Computed values

Task: estimate the DFT-PBEsol result for a neutral missing Ge atom (site 1 of 3) in ordered Sn₀.₂₅Ge₀.₇₅O₂ (P2) (24-atom supercell).
Answer: net spin moment of the cell 4 μB and largest spin moment on one atom 0.348 μB

Task: estimate the DFT-r2SCAN result for As substituting for O (site 1 of 2) in ScAlO3 perovskite (Pnma) (4.17% As) (remark: doubtful).
Answer: net spin moment of the cell 1 μB